Calculated properties

When Ti4CO (Imma) is calculated with r2SCAN, the density ρ is 4.83 g/cm³, the energy above the convex hull of competing phases is 79 meV atom⁻¹, the energy of cohesion is 6.17 eV/atom and the electronic DOS g(E_F) is 0.59 per eV per atom. We ran r2SCAN on scandium rhenium silicide (Sc3ReSi3) (P21/c) and found that its density ρ is 5.58 g/cm³, its energy above the convex hull of competing phases is 10 meV atom⁻¹, its energy of cohesion is 5.59 eV/atom and its electronic DOS g(E_F) is 0.38 per eV per atom. When Ti3Nb2B6 (Cmmm) is calculated with r2SCAN, the density ρ is 5.77 g/cm³, the energy above the convex hull of competing phases is 0 meV atom⁻¹, the energy of cohesion is 6.75 eV/atom and the electronic DOS g(E_F) is 0.30 per eV per atom. We ran r2SCAN on magnesium mercury telluride (MgHg4Te5) (I-4m2) and found that its density ρ is 6.92 g/cm³, its energy above the convex hull of competing phases is 6 meV atom⁻¹ and its energy of cohesion is 1.86 eV/atom.